DFT results

V₄Fe₃Co (P4/mmm, No. 123) / r²SCAN / d ln μ/d ln V of the magnetic moment μ: 2.63 / incompressibility K: 142 GPa
Pd₂ZrAl (P4/mmm, No. 123) / r²SCAN / number of 4d electrons per palladium atom in filled states: 9.3 / occupied Pd 4d band centre relative to E_F: -3.89 eV / number of 4d electrons per zirconium atom in filled states: 3.0 / occupied Zr 4d band centre relative to E_F: -2.04 eV / number of 3p electrons per aluminum atom in filled states: 2.2 / occupied Al 3p band centre relative to E_F: -4.11 eV
C₁₃H₁₈BrNO₂ (P2₁, No. 4) / r2SCAN+rVV10 / avg. Bader charge (C): 0.15 e / avg. Bader charge (H): 0.13 e / avg. Bader charge (O): -1.23 e / avg. Bader charge (N): -1.11 e / avg. Bader charge (Br): -0.72 e
NaAg₅Br₆ (C2/m, No. 12) / r2SCAN+rVV10 shifted to the HSE06 gap / calculated absorption onset energy minus bandgap: 1.56 eV / direct-transition absorption onset at α = 10 × 10⁴ cm⁻¹: 4.28 eV / coefficient of direct absorption for 589 nm light: 0.00 per μm / η_max of an ideal 0.5 μm thick solar cell (direct transitions only): 0.5 %